Calculated properties

crystal	symmetry	case	functional	remark	quadrupole coupling eQVzz/h of ²⁷Al [MHz]	net spin on the atom (in its Voronoi cell) [electrons]
alpha-alumina	#167	P(Al) defect, charge -3, spin 1/2, about C1 symmetry, nucleus: Al with 3 O at 1.79 Å, 2.31 Å from the atom with the most spin	PBEsol on HSE06 geometries	this charge is never the stable one	5.38	0.000